DFT results

A neutral P vacancy in Ag2Na4PSb (space group #38) (32-atom cell, from the pure elements) was studied in PBEsol+D3(BJ) (remark: doubtful: it includes the strain energy of another functional's geometry), where its formation energy equals 2.21 eV. A neutral Al-on-Ga antisite (site 5 of 5) in Ga5AlAs3Sb3 (space group Pm) (24-atom cell, from the pure elements) was studied in DFT-LDA (remark: doubtful: it includes the strain energy of another functional's geometry), where its formation energy equals -0.20 eV. A neutral P vacancy in C2Nb4PZn (space group #187) (32-atom cell, from the pure elements) was studied in r²SCAN, where its formation energy equals 3.00 eV. Within GGA-PBEsol, a neutral I interstitial in AgTlI2 (space group I4/mcm) (32-atom cell, from the pure elements) is found to have a formation energy of 1.18 eV. Within GGA-PBEsol, a neutral Mo vacancy (site 4 of 5) in tungsten molybdenum carbide (WMo5C3) (space group #8) (36-atom cell, from the pure elements) is found to have a formation energy of 2.80 eV. Within r2SCAN+rVV10, a neutral Zn vacancy (site 6 of 7) in MgZn7O8 (space group Cm) (32-atom cell, from the pure elements) (remark: doubtful: it includes the strain energy of another functional's geometry) is found to have a formation energy of 6.17 eV. Within OFR2, a neutral Ba vacancy in Ba-Sr-Ir compound Ba4Sr5Ir (space group #139) (30-atom cell, from the pure elements) (remark: doubtful: it includes the strain energy of another functional's geometry) is found to have a formation energy of 1.03 eV. Within SevenNet-l3i5 (machine-learned potential), a neutral H interstitial in YbCu4Cd (space group F-43m) (24-atom cell, from the pure elements) is found to have a formation energy of 0.24 eV.